According to DFT (r2SCAN), trigonal AgNbMoO6 in P-31c has a B0 of 85 GPa. At the DFT (r2SCAN) level, trigonal dichromium carbide in P-3m1 shows a B0 of 148 GPa.